otherwise clean Si(001) 2×1 surface with one Sn atom in the nearest equivalent outermost-layer site not bonded to the site, reaction Cl* + H* → HCl(g) (recombinative desorption) at neighbouring atoms of two dimers in one row (Si-Cl and Si-H), 2.36 nm² cell by r2SCAN+rVV10 (remark: this method missed its lab check on barriers; a state with two lone dangling bonds may have a lower, spin-polarized form; the saddle may be that of another motion) => barrier height 2.45 eV, reverse reaction barrier relative to the adsorbed product state 0.08 eV, overall activation energy, largest rise from any state to a later one, with desorption included 2.76 eV
Al(N(CH3)2)3 + RhCl(CO)2 → Al(N(CH3)2)3Cl + Rh(CO)2 (all species adsorbed, RhAl(110), Al/Rh termination) by optB88-vdW//rev-vdW-DF2 (remark: this method puts whole depositions too far uphill) => energy change of the surface reaction, each species adsorbed on its own -0.53 eV